DFT results

4H-SiC, B_i defect, net spin 0 μB at charge +1 and 1 μB at charge 0, in a metastable form at charge +1 | DD-r2SCAN (remark: one charge is never the lowest (negative U); such values missed their lab check) | relaxation energy (charge +1, from the geometry of charge 0) 0.55 eV | Huang Rhys factor (charge +1, from the geometry of charge 0) 9.2 | effective phonon energy (charge +1, along the +1/0 configuration coordinate) 54 meV | relaxation energy (charge 0, from the geometry of charge +1) 0.44 eV | Huang Rhys factor (charge 0, from the geometry of charge +1) 7.6 | effective phonon energy (charge 0, along the +1/0 configuration coordinate) 51 meV
gas-phase reaction CoCp(CO) + SiH3OH → CoH(OSiH3)Cp(CO), second reactant: a molecular model of a lone silanol, in its smallest model; surface modeled: silica | transition-state theory with Eckart tunneling on ωB97M-V//ωB97X-D3(BJ) (remark: not checked against measurements; needs a change of spin, so may be far slower) | log10 of the rate constant in cm³ molecule⁻¹ s⁻¹ (100 °C, singlet path, high-pressure limit) -29.1 | log10 of the rate constant in cm³ molecule⁻¹ s⁻¹ (200 °C, singlet path, high-pressure limit) -26.3 | log10 of the rate constant in cm³ molecule⁻¹ s⁻¹ (300 °C, singlet path, high-pressure limit) -24.5 | log10 of the rate constant in cm³ molecule⁻¹ s⁻¹ (400 °C, singlet path, high-pressure limit) -23.1
aqueous [Ru(C5H5N)(H2O)5]³⁺, octahedral, doublet, ligand bound by 1 ring N; ligand, in any protonation state: pyridine | ωB97M-V/SMD//B3LYP-D4 with no outer waters | HOMO energy -10.305 eV | LUMO energy (may be a diffuse state) -1.836 eV | continuum solvation energy -1799.9 kJ/mol | dipole moment (about the center of mass) 11.38 D
gaseous SbBr3, name: antimony tribromide | ωB97M-V//ωB97X-D3(BJ) (remark: not checked against measurements) | vertical ionization energy 9.94 eV | adiabatic ionization energy 9.71 eV | vertical electron affinity 0.68 eV | adiabatic electron affinity 2.05 eV | anion vertical detachment energy 3.79 eV